First-principles data

Calculations on hcp Ru (10-11)[1-210] symmetric tilt grain boundary containing W (most open Ru substitutional site, solute coverage 1/0.66 nm⁻²) with r2SCAN (remark: this method missed its lab check) yield a segregation energy from a substitutional site in bulk Ru (negative if bound) of -0.21 eV.
With r2SCAN, we obtain for Zn at the coincidence interface of Ru(0001) with N-terminated TiN(111) (one solute atom per 1.01 nm², matched at 16:13 surface cells, rotated by 13.9°, TiN strained by 0.3% and 0.3%) (remark: not checked against measurements; an idealized interface, with no sites tried inside the TiN) a segregation energy from a substitutional site in bulk Ru (negative if bound) (most stable site) of -0.88 eV.
Calculations on magnesium at the coincidence interface joining Ru(0001) to β-Si3N4(0001) (substituting on the most open Ru site, one solute atom per 1.58 nm², matched at 25:3 surface cells, rotated by 30°, Si3N4 strained by 2.6% and 2.6%) with r2SCAN (remark: not checked against measurements; an idealized interface, with no sites tried inside the Si3N4) yield a segregation energy from a substitutional site in bulk Ru (negative if bound) of -1.60 eV.